Computed values

aqueous-phase [La(SO$_{4}$)(H$_{2}$O)$_{7}$]+ (capped square antiprismatic, singlet, ligand bound by 2 sulfuryl O; ligand, in any protonation state: sulfate) was studied in B3LYP-D4/C-PCM with no outer waters, where its shortest bond length from La to the ligand's sulfuryl O equals 2.600 Å, its longest bond length from La to the ligand's sulfuryl O equals 2.607 Å, its minimum La–O(H2O) bond distance equals 2.637 Å and its La–H2O bond length (max) equals 2.683 Å.